First-principles data

With RPBE, we obtain for Si diffusion along the Σ17 (530)[001] symmetric tilt grain boundary in bcc W (remark: the same calculation in r2SCAN missed its lab check; may depend on the cell's width) a migration barrier of the pair of substitutional Si and a vacancy on W sites (along [001]) of 1.80 eV.